DFT results

- pristine Ru(0001), reaction Hf(NEtMe)4 → C12H31HfN4* + H* (by C-H scission; Hf(NEtMe)4 = tetrakis(ethylmethylamido)hafnium) at a full inhibitor layer of bis(dimethylamino)dimethylsilane (bound by SiMe2(NMe2)2 → SiC6H17N2* + ½ H2; 1.9 per nm²), less one molecule per cell,, 1.57 nm² supercell: r2SCAN+rVV10 partial charge of the reacting Ru atom at the transition state from Bader analysis -0.01 e, partial charge of the reacting C atom at the transition state from Bader analysis 0.53 e, partial charge of the reacting H atom at the transition state from Bader analysis -0.21 e